Simulation summary

With HSE, we obtain for RuZr4 (R-3m, rhombohedral) a calculated band gap Eg of 0.00 eV. With rev-vdW-DF2, we obtain for In4SeS3 (Cm, monoclinic) a calculated band gap Eg of 0.48 eV.